| compound | space group | case | method | remark | result |
|---|---|---|---|---|---|
| Zr3CoPtNiAl3 | P3 | - | hybrid DFT (HSE06) | doubtful: the average over energy may be far from the value at the Fermi level itself, and can even change the other way | density of states within about 0.4 eV of the Fermi level 0.299 states/eV per atom |
| cubic HfTiCr4 intermetallic | #216 | - | r2SCAN+rVV10 | - | density of states within about 0.4 eV of the Fermi level 0.617 states/eV per atom |
| orthorhombic Ca2CoCuN2 (calcium cobalt copper nitride) | #47 | Co-site Ir, sublattice concentration 1/4 | DFT-PBEsol | - | density of states within about 0.4 eV of the Fermi level 0.431 states/eV per atom; net spin moment of the cell 0.023 μB; largest spin moment on one atom 0.961 μB |
| tetragonal CsCo2Se2 (cesium cobalt selenide) | #139 | Se-site Br, sublattice concentration 1/10 | BEEF-vdW | - | density of states within about 0.4 eV of the Fermi level 0.828 states/eV per atom; spin polarisation near the Fermi level 12.81 %; net spin moment of the cell 10.6 μB; largest spin moment on one atom 1.281 μB |
| monoclinic Nb9Bi2S16 (niobium bismuth sulfide) | #8 | closely spaced impurity pair | r2SCAN+D3(BJ) | - | density of states within about 0.4 eV of the Fermi level 0.459 states/eV per atom; interaction energy of the pair (negative for attraction) 0.032 eV |
| tetragonal LaGaAl3 intermetallic | #107 | - | r2SCAN+D4 | - | density of states within about 0.4 eV of the Fermi level 0.442 states/eV per atom |
| rhombohedral V3PdN (vanadium palladium nitride) | #166 | N-site S, sublattice concentration 1/7 | HSE12s | doubtful: the cells may differ in a second way, such as a distortion that only some of them made, so their differences needn't come from the stated change | density of states within about 0.4 eV of the Fermi level 0.485 states/eV per atom |
| Zr6AuSn | Pm-3 | neutral Sn-on-Au antisite, 32-atom cell | HISS | - | density of states within about 0.4 eV of the Fermi level 0.657 states/eV per atom |